Calculated properties

[PET-OMat-S (machine-learned potential)] Mg3Pt2Cd2 (space group R-3m): formation enthalpy = -0.5 eV per atom
[MACE-MPA-0 (machine-learned potential)] TiV₅W₂ intermetallic (space group I4/mmm): polycrystalline shear modulus in the Voigt-Reuss-Hill approximation = 46.20 GPa, modulus of elasticity (Hill average) = 128.8 GPa, C11 = 302.7 GPa, C12 = 147.6 GPa, C13 = 153.0 GPa, C33 = 319.4 GPa